Computed values

According to r2SCAN+rVV10 shifted to the HSE06 gap, RbK2AlAs2 (Ibam) has a calculated absorption edge offset above Eg of 0.48 eV, an energy at which direct absorption first reaches 10 per micrometre of 2.22 eV, an optical absorption coefficient for vertical transitions at a wavelength of 589 nm of 7.5 per μm and an ideal solar cell efficiency η (thickness L = 0.5 μm, direct absorption) of 19.2 %. According to r2SCAN+rVV10 shifted to the HSE06 gap, SSe2Zr (#11) has a calculated absorption edge offset above Eg of 0.50 eV, an energy at which direct absorption first reaches 10 per micrometre of 2.01 eV, an optical absorption coefficient for vertical transitions at a wavelength of 589 nm of 10 per μm and an ideal solar cell efficiency η (thickness L = 0.5 μm, direct absorption) of 19.6 %. At the r2SCAN shifted to the HSE06 gap level, Zr2RuPtBi2 (I-42d) shows a calculated absorption edge offset above Eg of 0.05 eV, an energy at which direct absorption first reaches 10 per micrometre of 1.91 eV, an optical absorption coefficient for vertical transitions at a wavelength of 589 nm of 22 per μm and an ideal solar cell efficiency η (thickness L = 0.5 μm, direct absorption) of 31.3 %. According to r2SCAN+U shifted to the HSE06 gap, TlFeO3 (Pnma) has a calculated absorption edge offset above Eg of 0.78 eV, an energy at which direct absorption first reaches 10 per micrometre of 2.82 eV, an optical absorption coefficient for vertical transitions at a wavelength of 589 nm of 0.40 per μm and an ideal solar cell efficiency η (thickness L = 0.5 μm, direct absorption) of 11.6 %. According to r2SCAN shifted to the HSE06 gap, AgIrS2 (#13) has a calculated absorption edge offset above Eg of 0.21 eV, an energy at which direct absorption first reaches 10 per micrometre of 2.15 eV, an optical absorption coefficient for vertical transitions at a wavelength of 589 nm of 8.5 per μm and an ideal solar cell efficiency η (thickness L = 0.5 μm, direct absorption) of 22.7 %. At the r2SCAN+rVV10 shifted to the HSE06 gap level, Ba3GaAs3 (Pnma) shows a calculated absorption edge offset above Eg of 0.24 eV, an energy at which direct absorption first reaches 10 per micrometre of 2.14 eV, an optical absorption coefficient for vertical transitions at a wavelength of 589 nm of 8.8 per μm and an ideal solar cell efficiency η (thickness L = 0.5 μm, direct absorption) of 23.7 %. At the r2SCAN shifted to the HSE06 gap level, YCuHfS4 (Imma) shows a calculated absorption edge offset above Eg of 0.14 eV, an energy at which direct absorption first reaches 10 per micrometre of 2.57 eV, an optical absorption coefficient for vertical transitions at a wavelength of 589 nm of 5.2 per μm and an ideal solar cell efficiency η (thickness L = 0.5 μm, direct absorption) of 27.7 %. At the r2SCAN shifted to the HSE06 gap level, OZn (#62) shows a calculated absorption edge offset above Eg of 0.02 eV, an energy at which direct absorption first reaches 10 per micrometre of 3.34 eV, an optical absorption coefficient for vertical transitions at a wavelength of 589 nm of 0.00 per μm and an ideal solar cell efficiency η (thickness L = 0.5 μm, direct absorption) of 10.5 %.